Computed values

crystal	space group	theory	remark	result
ThAu2AlSi	P4/nmm	r2SCAN meta-GGA	with spin-orbit coupling	energy relative to competing phases 48 meV atom⁻¹
LiMg7Hg23BS32	Cm	HSEsol	-	energy relative to competing phases 35 meV atom⁻¹
HgOS	P21	r2SCAN+rVV10	-	energy relative to competing phases 32 meV atom⁻¹
Na26ScNb7O32	P1	r2SCAN meta-GGA	-	energy relative to competing phases 30 meV atom⁻¹; cohesive energy of the solid 4.90 eV atom⁻¹
Ba2IrO4	C2	r2SCAN meta-GGA	with spin-orbit coupling	energy relative to competing phases 31 meV atom⁻¹
HgPt4Te3	R-3m	r2SCAN meta-GGA	with spin-orbit coupling	energy relative to competing phases 87 meV atom⁻¹
BaMg16Zn15Te32	F222	HSEsol	-	energy relative to competing phases 40 meV atom⁻¹
Ba4Sr4Y4Al3SiO17N2F	Cm	r2SCAN meta-GGA	-	energy relative to competing phases 55 meV atom⁻¹
Li2Zn5TiS8	P-4	r2SCAN meta-GGA	-	energy relative to competing phases 79 meV atom⁻¹
TlPbY15Ni15O56	R-3m	r2SCAN+U	-	energy relative to competing phases 70 meV atom⁻¹
Pb16PdZr3Ti12O48	P4mm	r2SCANh	with spin-orbit coupling	energy relative to competing phases 36 meV atom⁻¹
Pb12O17	P2/m	r2SCAN meta-GGA	-	energy relative to competing phases 14 meV atom⁻¹